Computed values

chalcopyrite CdGeP2, Sn_Ge defect, 1 out of 8 | PBEsol+D3(BJ) (remark: doubtful: it includes the strain energy of another functional's geometry) | substitution energy E_sub 0.14 eV
tetragonal CaMoO4 in #141, substitutional vanadium impurity at the Mo site, 1 out of 6 | r²SCAN+rVV10 | substitution energy E_sub 1.07 eV
tetragonal SiO2 in #122, Pb_Si defect, 1 out of 16 | PBEsol | substitution energy E_sub 7.41 eV
AlB2-type TaB2 in P6/mmm, Nb substituting for Ta, 1 in 8 | MACE-MPA-0 (machine-learned potential) | substitution energy E_sub -0.16 eV
trigonal Hf3STe5 in #156, As_Te defect (site 5 of 5), 1 out of 20 | rVV10 | substitution energy E_sub 0.93 eV
tetragonal Ti2TaCo3 in #123, Mg_Ti defect, 1 out of 8 | PBEsol | substitution energy E_sub 0.75 eV
orthorhombic In3Ga3As2Sb4 in #25, Ge_Ga defect (site 1 of 3), 1 out of 6 | HSE06 (remark: doubtful) | substitution energy E_sub 1.24 eV
hexagonal YFe6Si6 in #191, Ga_Si defect (site 2 of 3), 1 out of 18 | PET-OMat-S (machine-learned potential) | substitution energy E_sub 0.44 eV
hexagonal ZrS2 in #186, Se_S defect (site 1 of 2), 1 out of 16 | LDA (remark: doubtful: it includes the strain energy of another functional's geometry) | substitution energy E_sub 0.54 eV
K2NiF4-type Ca2SiO4 in #139, Ir_Ca defect, 1 out of 10 | LDA (remark: doubtful: it includes the strain energy of another functional's geometry) | substitution energy E_sub 9.46 eV
tetragonal WRhPtNi in #119, Zn_Pt defect, 1 out of 8 | HSE06 (remark: doubtful: it includes the strain energy of another functional's geometry) | substitution energy E_sub 1.05 eV
orthorhombic NaAuO2 in #63, Ni_Au defect, 1 out of 8 | PBEsol | substitution energy E_sub -1.29 eV
Ta2Mo3CrC6 in P3m1, B substituting for C (site 1 of 6), 1 in 24 | r²SCAN | substitution energy E_sub 1.14 eV
trigonal Ni2In3 in #164, Ir_Ni defect, 1 out of 12 | r²SCAN | substitution energy E_sub -0.11 eV
triclinic Hg2Zn5Se2Te5 in #1, Bi_Hg defect (next to 4 Te), 1 out of 4 | r²SCAN | substitution energy E_sub 1.53 eV
ilmenite CdSnO3 in R-3, F substituting for O, 1 in 24 | r²SCAN | substitution energy E_sub -0.25 eV
orthorhombic YbAgSe2 in #19, Hg_Ag defect, 1 out of 8 | r²SCAN (remark: doubtful: two programs disagree under PBEsol) | substitution energy E_sub -0.28 eV
monoclinic LiFeW2O8 in #15, Ni_Fe defect, 1 out of 4 | HSE06 (remark: not the ground state; doubtful: it includes the strain energy of another functional's geometry) | substitution energy E_sub 2.43 eV
Cu2C3S3 in P-1, Ca substituting for Cu (site 2 of 3), 1 in 8 | PBEsol | substitution energy E_sub -3.21 eV
In2GaAlAs4 in P3m1, Mg substituting for In (site 1 of 2), 1 in 8 | PBEsol | substitution energy E_sub -0.09 eV
rhombohedral TaS2 in #166, Mn_Ta defect, 1 out of 8 | HSE06 (remark: doubtful: it includes the strain energy of another functional's geometry) | substitution energy E_sub 1.36 eV
tetragonal Sc2FeRh5B2 in #127, Co_Rh defect (14-fold site), 1 out of 20 | MACE-MPA-0 (machine-learned potential) | substitution energy E_sub 0.82 eV
trigonal Mo3SnS7Te in #156, Sc_Mo defect (site 1 of 3), 1 out of 9 | N12 (remark: doubtful: it includes the strain energy of another functional's geometry) | substitution energy E_sub -0.29 eV
cubic antiperovskite Ba3SnO, Si_Sn defect, 1 out of 7 | HSE06 | substitution energy E_sub 1.35 eV
tetragonal CdIn2O4 in #141, Pd_In defect, 1 out of 8 | MACE-MPA-0 (machine-learned potential) | substitution energy E_sub 3.48 eV
Pb6S5Se in Pmmm, As substituting for S (site 3 of 3), 1 in 10 | N12 (remark: doubtful: it includes the strain energy of another functional's geometry) | substitution energy E_sub 1.68 eV
hexagonal Mg3BN3 in #194, As_N defect (5-fold site), 1 out of 24 | r²SCAN | substitution energy E_sub 3.11 eV
monoclinic GeSi5C5Sn in #6, P_Sn defect, 1 out of 4 | PBEsol | substitution energy E_sub -0.95 eV
bcc Fe in Im-3m, Pd substituting for Fe, 1 in 32 | PBEsol | substitution energy E_sub 0.74 eV
trigonal ordered Sc0.25In0.25Al0.5N in #156, C_N defect (site 1 of 8), 1 out of 32 | PBEsol | substitution energy E_sub 3.62 eV
InGa2Al5P8 in Pm, Zn substituting for Al (site 3 of 5), 1 in 10 | HSE06 (remark: doubtful: it includes the strain energy of another functional's geometry) | substitution energy E_sub 1.93 eV
monoclinic MgCd5SeTe5 in #6, Br_Se defect, 1 out of 4 | r²SCAN | substitution energy E_sub 0.84 eV